Computed values

CHOH_ads on iridium (100) was studied in rev-vdW-DF2, where its shortest bond from adsorbate C to surface Ir equals 2.11 Å, its C-H bond length within the adsorbate equals 1.10 Å, its C-O bond length within the adsorbate equals 1.35 Å and its O-H bond length within the adsorbate equals 0.99 Å.